DFT results

Pt2Pd8Sn [P-1, No. 2], neutral tin-on-platinum antisite, 33-site supercell by DFT (r2SCAN) → DOS within ~0.4 eV of EF 0.954 states/eV per atom
V2CrW [Imm2, No. 44] by DFT (PBEsol) (remark: doubtful: it relaxed to a cell whose proportions differ from the given one's by over 8%) → atomic volume 13.2 Å³ per atom
PdPt7Te12 [Pm, No. 6] by PET-OMat-S (machine-learned potential) → polycrystalline shear wave velocity 1.627 km/s, Debye characteristic temperature from elastic data 184.1 K
YInAlN3 [P2_1, No. 4], neutral aluminum-on-yttrium antisite, 36-site supercell by hybrid DFT (HSE06) → mean radial displacement of the defect's first coordination shell (positive outward) -0.277 angstrom, largest atomic shift in the host crystal 0.339 angstrom